With DFT (r2SCAN), we obtain for AsBa₂Ge₂P₃ (space group C2, #5) a mean atomic volume of 27 Å³/atom.
With r2SCAN+SOC, we obtain for indium on the gold site in AuC₃Ta₄ (space group P6₃/mmc, #194) (25% In) a D(E) averaged from about 0.4 eV below to about 0.4 eV above EF of 0.346 states/eV per atom.
Calculations on Al₈AsBi₂P₅ (space group Pm, #6) with MACE-MPA-0 (machine-learned potential) yield a compression modulus of 76 GPa.
Calculations on neutral sulfur on the selenium site in AsNaSSe (space group Cc, #9) (32-atom cell, from the pure elements) with SevenNet-l3i5 (machine-learned potential) yield a formation energy E_f of 0.0 eV.